Simulation summary

| Compound | System | Theory | Remark | E_ads of the molecule (negative = bound) [eV] |
|---|---|---|---|---|
| amorphous SiO2 surface with an OH density of 4.1 nm⁻² | tris(dimethylamino)silane adsorbed, 1.45 nm² supercell | HSE06-D3(BJ)//r²SCAN+rVV10 | not checked against measurements; one patch of a glass that a learned potential made; the slab has a lower form | -1.34 |
| bare Mo(110) surface | tetrakis(dimethylamido)hafnium adsorbed on a full inhibitor layer of (dimethylamino)trimethylsilane (bound by SiMe3(NMe2) → SiC5H14N* + ½ H2; 2.0 per nm²), 1.54 nm² supercell | rev-vdW-DF2//r²SCAN+rVV10 | not checked against measurements | -0.49 |
| (111) face of TiN with a complete fluorine adlayer in the bulk-continuation nitrogen sites | MoF6 adsorbed, 0.93 nm² supercell | optB88-vdW//r²SCAN+rVV10 | not checked against measurements; includes a rearrangement of the surface | -1.76 |
| amorphous HfO2 slab (OH density 6.7 nm⁻²) after MoOCl4 → MoOCl3(ads) + Cl(ads) | H2 adsorbed, 1.19 nm² supercell | ωB97M-V//r²SCAN+rVV10 | not checked against measurements; one patch of a glass that a learned potential made; the precursor's own reaction is doubtful; the reference surface relaxed to a lower form | -0.04 |